[r²SCAN] orthorhombic SrGa2S4 [#66], one gallium and one strontium atom with their lattice sites swapped, charge: 0 (remark: ends as another defect, in which an exchanged atom lies far from the site that it was given): site-exchange energy for two neighboring atoms = 4.54 eV